{"compound": "YSe (100) [Fm-3m] on top of TaN (100) [Fm-3m]", "method": "r2SCAN+rVV10", "work of interfacial separation [J/m²]": 1.23, "shortest interatomic distance across the interface [angstrom]": 2.43, "Φ(YSe) − Φ(TaN) [eV]": -0.533}
{"compound": "Ni₃Si (100) [Pm-3m] on top of Fe₃Al₂Si₄ (010) [Cmcm], coincidence cell 2", "method": "r2SCAN+rVV10", "work of interfacial separation [J/m²]": 4.87, "shortest interatomic distance across the interface [angstrom]": 2.21, "Φ(Ni₃Si) − Φ(Fe₃Al₂Si₄) [eV]": -0.183}
{"compound": "CaCl₂ (110) [Pnnm]/InP (110) [F-43m] heterojunction", "method": "r2SCAN+rVV10 with HSE06 band edges", "VBO (CaCl₂ relative to InP) [eV]": -2.92, "CBO (CaCl₂ relative to InP) [eV]": 2.74}
{"compound": "Cu₃Al (001) [Pmmn] on top of Ca₃BN₃ (110) [P4/mmm]", "method": "r2SCAN+rVV10", "shortest interatomic distance across the interface [angstrom]": 1.89, "dipole potential step across the interface [eV]": 2.29}
{"compound": "P63/mmc Cr2AlC(0001) on P63mc CdSe(10-10)", "method": "r2SCAN+rVV10", "remark": "this method failed a lab check: work of separation", "work of interfacial separation [J/m²]": 1.95}
{"compound": "WSe₂ (0001) [P6₃/mmc] on top of AlP (110) [F-43m]", "method": "r2SCAN+rVV10", "work of interfacial separation [J/m²]": 0.254, "shortest interatomic distance across the interface [angstrom]": 3.38, "dipole potential step across the interface [eV]": -0.0754}
{"compound": "RbN₃ (100) [I4/mcm]/BiVO₄ (110) [C2/c] heterojunction", "method": "r2SCAN+rVV10 with HSE06 band edges", "VBO (RbN₃ relative to BiVO₄) [eV]": 0.391, "CBO (RbN₃ relative to BiVO₄) [eV]": 2.81}
{"compound": "SrCl₂ (111) [Fm-3m] on top of Al₂O₃ (0001) [R-3c]", "method": "r2SCAN+rVV10", "work of interfacial separation [J/m²]": 0.765, "shortest interatomic distance across the interface [angstrom]": 2.33, "dipole potential step across the interface [eV]": -0.557}
{"compound": "film of Nd (0001) [P6₃/mmc] on ZnO (0001)B [P6₃mc], coincidence cell 2", "method": "r2SCAN+rVV10 with HSE06 band edges", "remark": "this method failed a lab check: a barrier's change between two metals on one substrate; 4f levels left out", "Schottky barrier Φ_n [eV]": -0.388, "Schottky barrier Φ_p [eV]": 2.91}
{"compound": "film of K (110) [Im-3m] on CoSb₃ (110) [Im-3]", "method": "r2SCAN+rVV10 with HSE06 band edges", "remark": "this method failed a lab check: a barrier's change between two metals on one substrate", "Schottky barrier Φ_n [eV]": 0.675, "Schottky barrier Φ_p [eV]": 0.119}
{"compound": "V₂AlC (0001) [P6₃/mmc] on top of AgInSe₂ (101) [I-42d]", "method": "r2SCAN+rVV10", "shortest interatomic distance across the interface [angstrom]": 2.41, "dipole potential step across the interface [eV]": -0.226}
{"compound": "ML PtSe₂ supported on W (100)", "method": "r2SCAN+rVV10", "remark": "the sheet didn't stay whole", "unrelaxed separation energy per unit area [J/m²]": 5.02, "monolayer–substrate separation [angstrom]": 1.81, "work function Φ of the contact [eV]": 4.22, "sheet-induced vacuum level shift [eV]": 0.782}
{"compound": "Cs₂PbCl₆ (100) [Fm-3m]/BiVO₄ (010) [Pbcn] heterojunction", "method": "r2SCAN+rVV10 with HSE06 band edges", "VBO (Cs₂PbCl₆ relative to BiVO₄) [eV]": 0.532, "CBO (Cs₂PbCl₆ relative to BiVO₄) [eV]": -0.595}
{"compound": "TaAs (103) [I4₁md] on top of NbP (103) [I4₁md]", "method": "r2SCAN+rVV10", "work of interfacial separation [J/m²]": 2.33, "shortest interatomic distance across the interface [angstrom]": 2.57, "Φ(TaAs) − Φ(NbP) [eV]": -0.175}
{"compound": "film of SrPd₂ (110) [Fd-3m] on GaP (110) [F-43m]", "method": "r2SCAN+rVV10 with HSE06 band edges", "remark": "this method failed a lab check: a barrier's change between two metals on one substrate", "Schottky barrier Φ_n [eV]": 1.36, "Schottky barrier Φ_p [eV]": 0.856}
{"compound": "R-3m PtCoO2(01-12) on R-3m LiRhO2(10-14)", "method": "r2SCAN+rVV10 with HSE06 band edges", "remark": "this method failed a lab check: a barrier's change between two metals on one substrate", "Schottky barrier Φ_n [eV]": 1.91, "Schottky barrier Φ_p [eV]": 1.47}
{"compound": "CoSi₂ (111) [Fm-3m] on top of Mg₂Si (111) [Fm-3m]", "method": "r2SCAN+rVV10", "shortest interatomic distance across the interface [angstrom]": 2.48, "dipole potential step across the interface [eV]": 2.25}
{"compound": "Ca2AlTaO6", "space_group": "P21/c", "method": "evGW0 from r2SCAN", "smallest direct gap from eigenvalue self-consistent GW0 [eV]": 7.08}
{"compound": "CuTe (001) [Pmmn] on top of Cr₅B₃ (112) [I4/mcm]", "method": "r2SCAN+rVV10", "work of interfacial separation [J/m²]": 2.36, "shortest interatomic distance across the interface [angstrom]": 2.52, "Φ(CuTe) − Φ(Cr₅B₃) [eV]": -0.560}
{"compound": "Ca(OH)₂/PtSe₂ bilayer", "method": "HSE06 with r2SCAN's spin-orbit shift", "calculated band gap E_g of PtSe₂ [eV]": 1.74, "calculated band gap E_g of Ca(OH)₂ [eV]": 5.13}
{"compound": "film of Ag (100) [Fm-3m] on Ca₂PI (10-14) [R-3m], coincidence cell 2", "method": "r2SCAN+rVV10 with HSE06 band edges", "remark": "this method failed a lab check: a barrier's change between two metals on one substrate", "Schottky barrier Φ_n [eV]": 1.01, "Schottky barrier Φ_p [eV]": 1.31}
{"compound": "TaN (10-10) [P-6m2] on top of ZrO₂ (110) [Fm-3m], coincidence cell 2", "method": "r2SCAN+rVV10", "shortest interatomic distance across the interface [angstrom]": 1.86, "dipole potential step across the interface [eV]": 2.40}
{"compound": "Si₃Ge (112) [P-4m2] [diamond structure (110)]/CdF₂ (110) [Fm-3m] heterojunction", "method": "r2SCAN+rVV10 with HSE06 band edges", "VBO (Si₃Ge relative to CdF₂) [eV]": 5.10, "CBO (Si₃Ge relative to CdF₂) [eV]": 0.702}
{"compound": "HfO₂ (110) [Fm-3m]/CaMgC₂O₆ (10-11) [R-3] heterojunction", "method": "r2SCAN+rVV10 with HSE06 band edges", "VBO (HfO₂ relative to CaMgC₂O₆) [eV]": 1.77, "CBO (HfO₂ relative to CaMgC₂O₆) [eV]": 0.00808}